Computed values

hafnium [No. 194], C trapped at a vacancy, equilibrium vacancies, 1 bar CH<sub>4</sub> + 1 bar H<sub>2</sub>, compound formation excluded / PBEsol on rescaled r2SCAN geometries (remark: not checked against measurements; a site further from the vacancy may bind it more; beyond the dilute limit, so only a formal value) / log10 of the solubility in C atoms per host atom (800 °C) -0.9